Computed values

tellurantimony (diantimony tritelluride), platinum in an interstitial position / r2SCAN+rVV10 / Bader charge of the Pt atom (defect charge 0) -0.56 e
ordered Mg0.75Cd0.25Te (No. 215), platinum in an interstitial position, alloy with an ordered atomic arrangement / r2SCAN+rVV10 / Bader charge of the Pt atom (defect charge +1) -0.83 e / Bader charge of the Pt atom (defect charge 0) -1.03 e / Bader charge of the Pt atom (defect charge -1) -1.35 e / Bader charge of the Pt atom (defect charge -2) -1.98 e
Si2CN4 (silicon carbodiimide nitride) (No. 41), platinum replacing silicon / r²SCAN / Bader charge of the Pt atom (defect charge +2) 1.37 e / Bader charge of the Pt atom (defect charge +1) 1.29 e / Bader charge of the Pt atom (defect charge 0) 1.21 e / Bader charge of the Pt atom (defect charge -1) 1.02 e / Bader charge of the Pt atom (defect charge -2) 0.71 e / Bader charge of the Pt atom (defect charge -3) 0.44 e